{"compound": "monoclinic CrSr2O5", "space_group": "C2/m", "system": "valence-band holes", "method": "HSE06+SOC", "Seebeck coefficient at 600 K and a carrier concentration of 1e+18 cm⁻³ [uV/K]": 747, "Seebeck coefficient at 600 K and a carrier concentration of 1e+19 cm⁻³ [uV/K]": 548, "Seebeck coefficient at 600 K and a carrier concentration of 1e+20 cm⁻³ [uV/K]": 350, "Seebeck coefficient at 600 K and a carrier concentration of 1e+21 cm⁻³ [uV/K]": 145}
{"compound": "hexagonal NiEr2As2", "space_group": "P63/mmc", "system": "mobile electrons", "method": "r²SCAN+SOC", "remark": "The undoped crystal's own electrons and holes change the coefficient by 10 μV/K or more up to 10²¹ per cm³ at 300 K, up to 10²¹ at 600 K and up to 10²¹ at 900 K, and the second set's often at heavier doping and lower temperature too. Those values hang on the overlap, and on giving electrons and holes the same relaxation time. r2SCAN can close a real gap. In the DFT code and without spin-orbit coupling, HSE06 gives these bands no gap", "Seebeck coefficient at 600 K and a carrier concentration of 1e+18 cm⁻³ [uV/K]": -19, "Seebeck coefficient at 600 K and a carrier concentration of 1e+19 cm⁻³ [uV/K]": -19, "Seebeck coefficient at 600 K and a carrier concentration of 1e+20 cm⁻³ [uV/K]": -20, "Seebeck coefficient at 600 K and a carrier concentration of 1e+21 cm⁻³ [uV/K]": -29}
{"compound": "orthorhombic SnAg2Te3", "space_group": "Cmc21", "system": "mobile electrons", "method": "r²SCAN+SOC", "remark": "The undoped crystal's own electrons and holes change the coefficient by 10 μV/K or more up to 10¹⁹ per cm³ at 600 K and up to 10²⁰ at 900 K, and the second set's often at heavier doping and lower temperature too. Those values hang on the gap, and on giving electrons and holes the same relaxation time. r2SCAN usually makes a gap too narrow. HSE06 gives these bands a gap of 0.38 eV", "Seebeck coefficient at 600 K and a carrier concentration of 1e+18 cm⁻³ [uV/K]": -118, "Seebeck coefficient at 600 K and a carrier concentration of 1e+19 cm⁻³ [uV/K]": -185, "Seebeck coefficient at 600 K and a carrier concentration of 1e+20 cm⁻³ [uV/K]": -165, "Seebeck coefficient at 600 K and a carrier concentration of 1e+21 cm⁻³ [uV/K]": -67}
{"compound": "CaSn2Se3", "space_group": "Immm", "system": "electrons", "method": "HSE06+SOC", "Seebeck coefficient at 600 K and a carrier concentration of 1e+18 cm⁻³ [uV/K]": -536, "Seebeck coefficient at 600 K and a carrier concentration of 1e+19 cm⁻³ [uV/K]": -343, "Seebeck coefficient at 600 K and a carrier concentration of 1e+20 cm⁻³ [uV/K]": -178, "Seebeck coefficient at 600 K and a carrier concentration of 1e+21 cm⁻³ [uV/K]": -60}
{"compound": "OII-HfO2", "system": "mobile electrons", "method": "HSE06+SOC", "Seebeck coefficient at 600 K and a carrier concentration of 1e+18 cm⁻³ [uV/K]": -568, "Seebeck coefficient at 600 K and a carrier concentration of 1e+19 cm⁻³ [uV/K]": -370, "Seebeck coefficient at 600 K and a carrier concentration of 1e+20 cm⁻³ [uV/K]": -182, "Seebeck coefficient at 600 K and a carrier concentration of 1e+21 cm⁻³ [uV/K]": -50}
{"compound": "triclinic K4GeO4", "space_group": "P-1", "system": "valence-band holes", "method": "HSE06+SOC", "remark": "The holes are so heavy that they may hop rather than move in bands, which the calculation assumes", "Seebeck coefficient at 600 K and a carrier concentration of 1e+18 cm⁻³ [uV/K]": 812, "Seebeck coefficient at 600 K and a carrier concentration of 1e+19 cm⁻³ [uV/K]": 613, "Seebeck coefficient at 600 K and a carrier concentration of 1e+20 cm⁻³ [uV/K]": 415, "Seebeck coefficient at 600 K and a carrier concentration of 1e+21 cm⁻³ [uV/K]": 218}
{"compound": "tetragonal ThNCl", "space_group": "P4/nmm", "system": "valence-band holes", "method": "HSE06+SOC", "Seebeck coefficient at 600 K and a carrier concentration of 1e+18 cm⁻³ [uV/K]": 762, "Seebeck coefficient at 600 K and a carrier concentration of 1e+19 cm⁻³ [uV/K]": 564, "Seebeck coefficient at 600 K and a carrier concentration of 1e+20 cm⁻³ [uV/K]": 366, "Seebeck coefficient at 600 K and a carrier concentration of 1e+21 cm⁻³ [uV/K]": 170}
{"compound": "monoclinic SnHPO3", "space_group": "Cc", "system": "valence-band holes", "method": "HSE06+SOC", "Seebeck coefficient at 600 K and a carrier concentration of 1e+18 cm⁻³ [uV/K]": 650, "Seebeck coefficient at 600 K and a carrier concentration of 1e+19 cm⁻³ [uV/K]": 452, "Seebeck coefficient at 600 K and a carrier concentration of 1e+20 cm⁻³ [uV/K]": 257, "Seebeck coefficient at 600 K and a carrier concentration of 1e+21 cm⁻³ [uV/K]": 92}
{"compound": "monoclinic Sn2Cd2Sb3P", "space_group": "C2", "system": "mobile electrons", "method": "r²SCAN+SOC", "remark": "The undoped crystal's own electrons and holes change the coefficient by 10 μV/K or more up to 10¹⁸ per cm³ at 600 K and up to 10¹⁹ at 900 K, and the second set's often at heavier doping and lower temperature too. Those values hang on the gap, and on giving electrons and holes the same relaxation time. r2SCAN usually makes a gap too narrow. HSE06 gives these bands a gap of 0.26 eV", "Seebeck coefficient at 600 K and a carrier concentration of 1e+18 cm⁻³ [uV/K]": -91, "Seebeck coefficient at 600 K and a carrier concentration of 1e+19 cm⁻³ [uV/K]": -104, "Seebeck coefficient at 600 K and a carrier concentration of 1e+20 cm⁻³ [uV/K]": -110}
{"compound": "orthorhombic CoTiAs", "space_group": "Pnma", "system": "valence-band holes", "method": "r²SCAN+SOC", "remark": "The undoped crystal's own electrons and holes change the coefficient by 10 μV/K or more up to 10²¹ per cm³ at 300 K, up to 10²¹ at 600 K and up to 10²¹ at 900 K, and the second set's often at heavier doping and lower temperature too. Those values, of which some even have their sign reversed, hang on the overlap, and on giving electrons and holes the same relaxation time. r2SCAN can close a real gap. HSE06 gives these bands no gap", "Seebeck coefficient at 600 K and a carrier concentration of 1e+18 cm⁻³ [uV/K]": -11, "Seebeck coefficient at 600 K and a carrier concentration of 1e+19 cm⁻³ [uV/K]": -10, "Seebeck coefficient at 600 K and a carrier concentration of 1e+20 cm⁻³ [uV/K]": -5, "Seebeck coefficient at 600 K and a carrier concentration of 1e+21 cm⁻³ [uV/K]": 38}
{"compound": "CaZn(CO3)2", "space_group": "R-3", "system": "electrons", "method": "r²SCAN+SOC", "Seebeck coefficient at 600 K and a carrier concentration of 1e+18 cm⁻³ [uV/K]": -599, "Seebeck coefficient at 600 K and a carrier concentration of 1e+19 cm⁻³ [uV/K]": -401, "Seebeck coefficient at 600 K and a carrier concentration of 1e+20 cm⁻³ [uV/K]": -211, "Seebeck coefficient at 600 K and a carrier concentration of 1e+21 cm⁻³ [uV/K]": -67}
{"compound": "monoclinic Pd4Zr3As4", "space_group": "Pm", "system": "valence-band holes", "method": "r²SCAN+SOC", "remark": "The undoped crystal's own electrons and holes change the coefficient by 10 μV/K or more up to 10²⁰ per cm³ at 300 K, up to 10²¹ at 600 K and up to 10²¹ at 900 K, and the second set's often at heavier doping and lower temperature too. Those values, of which some even have their sign reversed, hang on the overlap, and on giving electrons and holes the same relaxation time. r2SCAN can close a real gap. HSE06 gives these bands no gap", "Seebeck coefficient at 600 K and a carrier concentration of 1e+18 cm⁻³ [uV/K]": 2, "Seebeck coefficient at 600 K and a carrier concentration of 1e+19 cm⁻³ [uV/K]": 2, "Seebeck coefficient at 600 K and a carrier concentration of 1e+20 cm⁻³ [uV/K]": 7, "Seebeck coefficient at 600 K and a carrier concentration of 1e+21 cm⁻³ [uV/K]": 35}